DFT results

Formula  Symmetry  Case  Theory  Remark  Result
alpha-cristobalite SiO2 (101) surface carrying 4.9 × 10¹⁴ single silanols/cm²  -  band of the skeletal bend at C bonded to three C and O (mixed with the skeletal bend at Hf bonded to two Cl and three O; rock of CH3 bonded to C; one mode per cell) at the reacting site after the step O-HfCl3* + tBuOH → O-HfCl2(OtBu)* + HCl (earlier: HfCl4 binds at O-H and loses Cl as HCl), lateral cell size 1.6 nm²  GGA-PBEsol  not checked against measurements; the product may have lower forms; rough, from few k-points  infrared intensity (per cell, summed over both in-plane directions) 11 km/mol
Mo(110) with one threefold-site O atom per two top-layer Mo atoms (2×1 periodicity)  -  Hf atom (bonded to 10 C and 2 Cl, and to O of the surface) of intact adsorbed HfCp2Cl2, at a coverage of 0.89/nm²  RPBE ΔSCF on r²SCAN+rVV10 geometries  not checked against measurements; less sure for a transition metal in a compound  core-level Hf 4f7/2 binding-energy shift (relative to Hf bonded to 2 Cl and 10 C in gaseous HfCp2Cl2, after adding the adsorbate-free surface's work function) -0.38 eV
orthorhombic hafnium oxide  Pca21  Lu_{Hf} center, charge +1, spin 1, about C1 symmetry, nucleus: Lu with 7 O at 2.13 to 2.39 Å, part of the defect, 2.35 Å from the atom with the most spin  PBEsol on HSE06 geometries  a lower, rearranged state exists; the electron may be partly the host's own  net spin on the atom (in its Voronoi cell) 0.019 electrons
diamond-cubic germanium  -  Ga_{Ge}-N_{Ge} pair, experimental lattice constants, q = 0  r²SCAN  -  Bader charge of Ge (mean over 3 atoms 2.6 Å from the defect's centre) 0.39 e; Bader charge of Ge (mean over 3 atoms 3.1 Å from the defect's centre) -0.10 e; Bader charge of Ge (mean over 5 atoms 4.0 Å from the defect's centre) -0.01 e; Bader charge of Ge (mean over 2 atoms 4.3 Å from the defect's centre) -0.01 e; Bader charge of Ge (mean over 3 atoms 4.8 Å from the defect's centre) -0.01 e